First-principles data

compound; system; method; remark; relative potential energy (reference: substrate at rest, projectile far from the surface) [eV]
initially clean Si(100)-p(2×2) buckled-dimer surface with Cl at a coverage of 10.2 × 10¹⁴ cm⁻²; one impact of a neutral 15 eV Ar atom, incident along the normal, aimed at a point 0.1 Å from the highest atom, which is Cl, on a line that passes 0.10 Å from Cl 1.0 Å above the top and 1.68 Å from Si at the top, slab at 0 K, at the moment of the greatest force on the projectile; PBEsol on r2SCAN geometries; "not checked against measurements; one trajectory, not a mean"; 6.83
α-quartz SiO₂(0001) slab carrying 9.7 geminal silanols per nm², onto which 2.8 HF per nm² were placed; one impact of a neutral 25 eV Ar atom, incident along the normal, aimed at a point 0.1 Å from the highest Si atom, on a line that passes 1.57 Å from H 1.6 Å above the top and 1.78 Å from O 1.6 Å above the top, slab at 0 K, at the moment of the greatest force on the projectile; PBEsol on r2SCAN geometries; "not checked against measurements; one trajectory, not a mean"; 8.97
freestanding monolayer h-BN; one impact of a neutral 5 eV H atom, incident along the normal, aimed at a point 0.1 Å from the highest B atom, on a line that passes 0.10 Å from B at the top and 1.38 Å from N at the top, slab at 0 K, at the moment of the greatest force on the projectile; r²SCAN; "not checked against measurements; one trajectory, not a mean"; 4.79